Crystal	Symmetry	System	Functional	Remark	Defect formation energy [eV]
InGa2Al4N7	R3m, #160	neutral missing Al atom (site 3 of 4), 42-atom cell, from the pure elements	optB88-vdW	doubtful: it includes the strain energy of another functional's geometry	8.9
ordered MoS0.25SeTe0.75	Cm, #8	neutral Mo-on-Te antisite (site 1 of 3), 24-atom cell, from the pure elements	rVV10	-	3.8
Mn2FeC6N6	P-31m	neutral N-on-C antisite, 30-atom cell, from the pure elements	DFT-PBEsol	-	0.6
KRuTeO6	P312, #149	neutral interstitial K, 27-atom cell, from the pure elements	DFT-PBEsol	not the ground state	-2.8
Mg2FeO4	I41/amd, #141	neutral missing Fe atom, 28-atom cell, from the pure elements	DFT-HSE06	doubtful: it includes the strain energy of another functional's geometry	9.4
CsSnFBr2	P-1	neutral Br vacancy (site 1 of 2), 30-atom cell, from the pure elements	DFT-HSE06	-	2.9
La3IrPd2Sn3	P-62m, #189	neutral interstitial Sn, 27-atom cell, from the pure elements	DFT-PBEsol	-	2.5
MgTi2Pt2CuZn2	P-4m2, #115	neutral Cu-on-Ti antisite, 32-atom cell, from the pure elements	PET-OMat-S (machine-learned potential)	-	1.0